Computed values

PBEsol ΔSCF on r²SCAN+rVV10 geometries predicts that a surface N atom (bonded to 4 Si; 1.9 Å below the adsorbate-free surface's top heavy atom) beside intact adsorbed aniline on bare (10-10) β-Si3N4 (adsorbate coverage of 0.76 per nm²) (remark: its lab check passed, but had no case like this; at best metastable, as a reacted form is lower; a bond of the surface opens) has a N 1s core-level binding energy (CLBE, from the surface's pre-adsorption vacuum level, aligned to one measured peak) of 404.28 eV and a ΔE_B(N 1s) relative to the substrate line of 0.62 eV.
PBEsol ΔSCF on r²SCAN+rVV10 geometries predicts that a surface N atom (bonded to 2 H and Hf, and to O of the adsorbate; 0.6 Å above the adsorbate-free surface's top heavy atom) beside adsorbed atomic O on aminated monoclinic HfO2(001), with 3.8 bridging NH2 and 3.8 bridging OH per nm² (coverage 0.95 per nm²) (remark: its lab check passed, but had no case like this; the surface is metastable, as it has a lower form; at best metastable, as a reacted form is lower; a bond of the surface opens) has a N 1s core-level binding energy (CLBE, from the surface's pre-adsorption vacuum level, aligned to one measured peak) of 405.34 eV.
PBEsol ΔSCF on r²SCAN+rVV10 geometries gives an N atom (bonded to 2 C and Sn; N-C 1.44 Å, N-Sn 2.02 Å) of intact adsorbed Sn(NMe2)4 on bare TiN (100) substrate (adsorbate coverage of 0.86 per nm²) (remark: its lab check passed, but had no case like this; at best metastable, as a reacted form is lower; the hole is probably overscreened in this small cell; a charge-transfer final state, so the main line may lie higher) a N 1s BE (vs. E_F, one-point calibration to experiment) of 399.49 eV and a ΔE_B(N 1s) relative to the substrate line of 2.06 eV.
HSE06 ΔSCF on r²SCAN+rVV10 geometries predicts that an N atom (in a molecule with no bond to the surface; bonded to H and 2 C; accepting an H bond from O) of intact adsorbed HNEt2 on am-SiO2 with a surface OH concentration of 4.1 per nm² (adsorbate coverage of 0.69 per nm²) (remark: its lab check passed, but had no case like this; one small patch, and a learned potential made the glass; the surface is metastable, as it has a lower form; at best metastable, as a reacted form is lower) has a N 1s core-level binding energy (CLBE, from the surface's pre-adsorption vacuum level, aligned to one measured peak) of 405.12 eV.
r²SCAN ΔSCF on r²SCAN+rVV10 geometries gives an N atom (bonded to Ta of the surface) of adsorbed atomic N on TaN(100) (cubic, clean, distorted) (adsorbate coverage of 0.65 per nm²) (remark: its lab check passed, but had no case like this; the thin slab distorts; the surface is metastable, as it has a lower form; the slab is probably too thin, so it may be 0.4 eV off; a bond of the surface opens) a N 1s BE (vs. E_F, one-point calibration to experiment) of 394.87 eV, a ΔE_B(N 1s) relative to the substrate line of -3.55 eV, an initial-state component of the N 1s binding energy shift with respect to the substrate line of -3.82 eV and a final-state (screening) contribution to the N 1s binding energy shift from the substrate line of 0.27 eV.